Calculated properties

Q: What does harmonic transition-state theory on rev-vdW-DF2 give for the dissociation of adsorbed MoO into adsorbed Mo and O on Mo(111) (remark: this method missed its lab check on barriers)?
A: The log10 of the forward rate coefficient in s⁻¹ at 200 °C is 3.4, the log10 of the forward rate coefficient in s⁻¹ at 300 °C is 5.1, the log10 of the forward rate coefficient in s⁻¹ at 400 °C is 6.3 and the log10 k$_b$ (s⁻¹ per site, unit coverages) at 300 °C is 6.8.

Q: What does HSE06 at r2SCAN's lattice give for the ($\mathrm{Te_{Si}}$ + $\mathrm{N_{Si}}$) complex in diamond cubic Si in No. 227 (defect charge +1, point group C3v)?
A: The average N–Si bond length (3 bonds of the defect N, 64-site supercell, single k-point) is 1.836 Å.

Task: estimate the ωB97M-V/SMD//B3LYP-D4 with no outer waters result for [La(C$_6$H$_4$O$_2$)(H$_2$O)$_7$]⁺ dissolved in water (capped square antiprismatic, singlet, ligand bound by 2 phenolic O; ligand, in any protonation state: catecholate).
Answer: q$_{IAO}$(La) 1.67 e, intrinsic atomic orbital charge on the catecholate ligand -1.37 e, mean q$_{IAO}$ per H₂O ligand 0.10 e and IAO partial charge of the most positively charged hydrogen atom 0.425 e

Q: What does rev-vdW-DF2 give for H loss from CH$_2$OH* to give HCHO* and H* on Si-terminated C49-TiSi$_2$(021) (a axis shortest, b axis longest) (remark: not checked against measurements; the surface itself rearranges)?
A: The ΔE of reaction with adsorbates at infinite separation is -0.45 eV.

Q: What does PBEsol give for polar orthorhombic (Pca21) ZrO2 with Ce on 6.25% of the cation sites ((111) film at +2% biaxial strain, one quasi-random Zr30Ce2O64 cell, single domain, axis 1 the long one and 3 along the polarization as counted from fluorite) (remark: not checked against measurements)?
A: The elastic constant C$_{11}$ is 285 GPa, the elastic constant C$_{22}$ is 352 GPa, the elastic constant C$_{33}$ is 349 GPa, the elastic constant C$_{23}$ is 114 GPa, the elastic constant C$_{13}$ is 84 GPa and the elastic constant C$_{12}$ is 107 GPa.

Q: What does scalar-relativistic r2SCAN give for an isolated pair of neutral Ca and Bi atoms (lowest electronic state found, classical scattering by the repulsive part of the potential, by centre-of-mass energy) (remark: not checked against measurements)?
A: The diffusion cross-section Q⁽¹⁾ at E = 100 eV is 5.20 Å², the diffusion cross-section Q⁽¹⁾ at E = 300 eV is 3.12 Å², the diffusion cross-section Q⁽¹⁾ at E = 1000 eV is 1.64 Å² and the diffusion cross-section Q⁽¹⁾ at E = 3000 eV is 0.848 Å².

Q: What does ωB97M-V without VV10//ωB97X-D3(BJ) give for gaseous ZnCl(OAc) (name: (acetato)chlorozinc)?
A: The dipole moment μ is 3.56 D.

Task: estimate the r2SCAN with semicore states result for an O atom (bonded to 2 In, 1 Ga and 1 Zn at 1.86 to 2.30 Å) in amorphous phase of InGaZnO$_4$ (270 K/ps quench) (undefected host, quenched structure no. 5) (remark: such values missed their lab check; a learned potential made the glass).
Answer: ¹⁷O quadrupole coupling C_Q (eQV_zz/h) -2.01 MHz

Q: What does binary-encounter-Bethe (BEB) theory on Hartree-Fock orbitals with an ωB97M-V threshold give for gaseous Ru(C4H6)(CO)2 (name: (butadiene)dicarbonylruthenium) (remark: not checked against measurements; Hartree-Fock's electronic state may differ from DFT's)?
A: The total electron ionization cross section at 70 eV is 19.4 Å², the total electron ionization cross section at 100 eV is 19.4 Å², the total electron ionization cross section at 200 eV is 15.9 Å², the total electron ionization cross section at 500 eV is 9.64 Å² and the total electron ionization cross section at 1000 eV is 5.92 Å².

Task: estimate the ωB97M-V/SMD//B3LYP-D4 result for the aqueous cleavage of the Si-Si bond of Si(SiH3)2(OH)-SiH3 (a cluster model of silicon) by water (helped by F⁻) (3 further explicit waters, etchant at 1 mol/L, direct path with no adduct) (remark: this method missed its lab check).
Answer: reactant-complex free energy at 25 °C, referenced to the free reactants 16.3 kJ mol⁻¹, Gibbs free energy of TS1 (Si–O formation, Si–Si cleavage and H transfer) relative to the separated reactants at 25 °C 82.9 kJ mol⁻¹, G$_{rel}$ of the intermediate after bond scission and attachment of a new group to the center (25 °C, reference: separated reactants) 67.6 kJ mol⁻¹, ΔG of TS2 vs. separated reactants (H transfer, 25 °C) 72.2 kJ mol⁻¹ and G(product complex) − G(separated reactants) at 25 °C -69.3 kJ mol⁻¹

Q: What does r2SCAN+rVV10 give for the ligand transfer F* + Hhfac → hfac* + HF, which hands hfac to a top Hf atom (originally bonded to 6 F) on non-crystalline HfOF$_2$ (periodic surface cell, 1.39 nm² in area) (remark: one site of one small amorphous model)?
A: The ZPVE correction to the activation barrier from the adsorbed state is -0.08 eV, the zero-point energy correction to the transition-state energy, relative to the separated reactants is -0.08 eV, the zero-point correction to the adsorption energy before reaction is -0.01 eV and the ZPE correction to the reaction energy (separated reactants → separated products) is -0.12 eV.

Q: What does RPBE//rev-vdW-DF2 give for SiH$_2$N(C(CH$_3$)(NCH(CH$_3$)$_2$))(CH(CH$_3$)$_2$)* decomposition to SiH$_2$* and iPr-amd* on CoSi(100) with Co/Si termination (iPr-amd: N,N'-diisopropylacetamidinate)?
A: The E$_{TS}$ − E$_{IS}$, with the adsorbed reactant as initial state is 0.19 eV.

Q: What does r2SCAN+rVV10 give for one Si atom on free-standing graphene with a divacancy (remark: barely checked against measurements)?
A: The binding energy at the most stable site (relative to the free atom, positive if bound) is 8.23 eV.

Task: estimate the r2SCAN+rVV10 result for SiBr$_4$ adsorbed on the hydrogen-terminated Si$_{0.5}$Ge$_{0.5}$(100) surface with a (2×1) dimer reconstruction and a single H on each dimer atom (intact molecule, surface coverage 0.82 nm^-2) (remark: one random arrangement of the alloy).
Answer: net QTAIM charge of the adsorbate -0.01 e and E$_{vac}$(after adsorption) − E$_{vac}$(before adsorption) -0.05 eV

Q: What does LAK on r2SCAN+rVV10 geometries give for 2H-MoTe$_2$:Nb (P63/mmc, [Nb] = 4.1×10²⁰ cm⁻³, 3.12% of Mo sites) (layered bulk crystal, periodic neutral dopants, pristine r2SCAN+rVV10 cell, no SOC) (remark: not checked against measurements)?
A: The number of free holes contributed by each dopant atom is 1.

Q: What does PBEsol (partly with r2SCAN force constants) + T-matrix and Boltzmann transport give for $\mathrm{Si_{i}}$ in corundum (Al$_2$O$_3$) (defects of charge +4, no scattering by free electrons or holes, mean over crystal directions) (remark: the same calculation in r2SCAN missed its lab check on dopants that give free carriers; the defect's scattering is probably a little low)?
A: The lattice thermal conductivity at 300 K for a defect concentration of 1 × 10¹⁷ cm⁻³ is 36.4 W/m-K, the κ$_{lat}$(300 K) at a defect concentration of 1×10¹⁸ cm⁻³ is 36.3 W/m-K, the κ$_L$ at 300 K with 1 × 10¹⁹ defects/cm³ is 34.7 W/m-K, the 300 K lattice thermal conductivity at a defect density of 1E20 cm-3 is 26.2 W/m-K and the phonon heat conductivity for 1 × 10²¹ defects per cubic centimeter at 300 K is 13.3 W/m-K.

Q: What does PBE0-D3(BJ)//ωB97X-D3(BJ) give for the gas-phase dissociative ionization e⁻ + AlMe3(thf) → AlMe3 + THF⁺ + 2 e⁻ (thf: tetrahydrofuran) (remark: not checked against measurements)?
A: The 0 K thermochemical limit for the reaction is 9.98 eV.

Task: estimate the scalar-relativistic ωB97M-V result for an isolated pair of neutral Ar atoms (lowest electronic state found, relative to the separate atoms) (remark: the same calculation in r2SCAN missed its lab check on noble gases' repulsion below 80 eV).
Answer: interaction potential at an internuclear distance of 2.8 Å 0.229 eV, interaction potential at an internuclear distance of 3 Å 0.091 eV and interaction potential at an internuclear distance of 3.25 Å 0.020 eV

Q: What does r2SCAN give for an In atom (bonded to 5 O; to 6 O without the defect; 2.21 Å from the defect) at an O vacancy (charge 0; the missing O was bonded to 3 In and 1 Ga; nearest metals Ga at 1.8 Å, In at 1.8 Å, In at 2.2 Å, In at 2.5 Å and Ga at 3.3 Å) in amorphous In-Ga-O with In:Ga = 1:1 (remark: such values missed their lab check, which had only other elements; a learned potential made the glass)?
A: The QCC C_Q for In-115 is -220 MHz and the η (EFG) is 0.33.

Task: estimate the rev-vdW-DF2 result for solid Ru(C5Me5)(C6H9O) (C6H9O has SMILES C=C(C)C=C(C)[O-]) (crystallizing as discrete molecules in P212121, with Z = 4 for the primitive cell).
Answer: density 1.526 g/cm3, min(a, b, c) 10.420 Å, intermediate lattice parameter 11.058 Å and longest lattice parameter 12.592 Å

Q: What does harmonic transition-state theory on RPBE//rev-vdW-DF2 give for cyclo[CH(CH$_2$CH$_3$)CH$_2$CH$_2$CH$_2$CH$_2$]_ads → cyclo[C(CH$_2$CH$_3$)CH$_2$CH$_2$CH$_2$CH$_2$]_ads + H_ads at the ruthenium (10$\bar{1}$5) surface?
A: The log10 k$_b$ (s⁻¹ per site, unit coverages) at 300 °C is 6.8 and the log10 of the reaction probability per incident gas molecule at 300 °C is -11.5.

Q: What does CCSD(T)//PBE0-D3(BJ) give for the gas-phase reaction Sn(dmap)2 → Sn(dmap) + dmap (dmap: 1-dimethylamino-2-propoxo) (remark: not checked against measurements)?
A: The bond dissociation enthalpy, ΔH_298 is 410.8 kJ mol⁻¹.

Task: estimate the r2SCAN+rVV10 result for a vacuum-separated Hf$_{0.5}$Zr$_{0.5}$O$_2$ (011) slab containing 10 cation planes and constructed from the non-centrosymmetric orthorhombic structure (space group Pca2_1) (clean slab, c as the polar axis, Hf layers alternating with Zr layers) (remark: not checked against measurements; it may have no barrier to the lower form; only metastable).
Answer: vacuum level step across the film (positive-polarization side minus negative-polarization side) -2.46 eV

Task: estimate the dielectric-dependent range-separated hybrid r2SCAN result for a single Cl-for-S substitution in a freestanding 2H-MoS$_2$ monolayer strained in plane to ε$_{xx}$ = ε$_{yy}$ = +4% (remark: depends on the cell's size; such values missed their lab check).
Answer: charge-state transition level (+1/0) referenced to the VBM 1.02 eV, charge-state transition level (+1/0) under the CBM 0.74 eV and (+1/0) transition level referenced to vacuum -5.34 eV

Q: What does PBEsol at r2SCAN's lattice give for $\mathrm{N_{i}}$ in beta-Si$_3$N$_4$ (charge +1, C1 symmetry, local vibrational mode: the highest of 2, mainly a stretch of N-N) (remark: the structure may be metastable in r2SCAN)?
A: The harmonic vibrational frequency is 1540 1/cm.

Task: estimate the r2SCAN result for an O atom (bonded to 2 In, 1 Ga and 1 Zn; 3.29 Å from the defect) at an O vacancy (charge 0; the missing O was bonded to 2 In and 1 Ga; nearest metals In at 1.7 Å, In at 2.3 Å, Ga at 2.4 Å, Ga at 3.1 Å and Zn at 3.5 Å) in a-In–Ga–Zn–O with cation ratio In:Ga:Zn = 3:1:2 (remark: such values missed their lab check; a learned potential made the glass; it may ionize in a larger cell; the sign means little, as η is near 1).
Answer: ¹⁷O quadrupole coupling C_Q (eQV_zz/h) -1.78 MHz and η (EFG) 0.99

Q: What does RPBE on rescaled rev-vdW-DF2 geometries give for the I_Si defect at a site 2.1 Å beneath the Ru/Si-terminated (110) surface of CsCl-structured RuSi (remark: the same calculation in rev-vdW-DF2 missed its lab check on pure metals)?
A: The incorporation energy of I in place of Si (I supplied by gaseous HI minus ½ H$_2$, displaced atom going to crystalline Si) is 5.57 eV and the segregation energy ΔE$_{seg}$ referenced to a like site 4.2 Å beneath the surface (negative values favour this site) is -0.09 eV.

Q: What does RPBE give for $\mathrm{Mn_{Al}}$ in θ-Al$_2$Cu (remark: not checked against measurements)?
A: The defect relaxation volume is -2.4 Å^3, the local magnetic moment on the solute atom is 3.5 μB, the defect-induced change in total magnetic moment is 3.6 μB, the biaxial strain coefficient of the formation energy, (001) plane, tensile strain positive is -3 meV/% and the strain derivative of the defect formation energy under uniaxial tension along [100] is -1 meV/%.

Q: What does RPBE//rev-vdW-DF2 give for the Langmuir–Hinshelwood step NH* + O* → OH* + N* on Al/Ir-terminated IrAl(110) (remark: not checked against measurements)?
A: The ΔE of reaction with adsorbates at infinite separation is 0.86 eV.

Q: What does r2SCAN-D4/SMD//B3LYP-D4 give for the reaction in which HF cleaves the Zr–N bond of ZrF$_3$-NHZr(OH)$_3$, a model fragment of an oxidised zirconium nitride surface, in an aqueous medium (3 extra explicit H2O, [etchant] = 1 M, incoming ligand coordinates to the metal first) (remark: this method missed its lab check; includes the metal's uptake of water; the metal may hold too few waters; forms with a further bridge, which can be much lower, were left out)?
A: The reactant-complex free energy at 25 °C, referenced to the free reactants is -150.1 kJ mol⁻¹, the free energy of the Zr–F bond-forming transition state TS1 relative to the isolated reactants at 25 °C is -122.1 kJ mol⁻¹, the free energy at 25 °C of the intermediate with the bond unbroken and a new non-aqua ligand on the metal centre, relative to the isolated reactants is -203.2 kJ mol⁻¹, the ΔG$_{TS2}$ relative to the free reactants (Zr-N breaking, T = 25 °C) is -146.5 kJ mol⁻¹ and the G(product complex) − G(separated reactants) at 25 °C is -241.0 kJ mol⁻¹.

Task: estimate the PBEsol on rescaled r2SCAN geometries result for a freestanding 0.62-nm-thick (111)-oriented thin film of NiSi$_2$ in No. 225 (6 atomic planes, both sides ending in Si 0.78 Å above the adjacent Ni plane as cut, ordered F overlayer adsorbed on the upper side at 8 atoms nm⁻², current in the [10$\bar{1}$] direction at 300 K) (remark: not checked against measurements; for the clean film: a slightly lower magnetic state may exist).
Answer: ballistic conductance relative to the clean film along the same crystal direction 1.05

Task: estimate the optB88-vdW//rev-vdW-DF2 result for the reaction Ti(N(CH3)2)3(Cp)* + H* → Ti(N(CH3)2)2(Cp)* + HN(CH3)2* on Al-terminated Al3Ti(110) (remark: this method puts whole depositions too far uphill).
Answer: ΔE of reaction with adsorbates at infinite separation -1.27 eV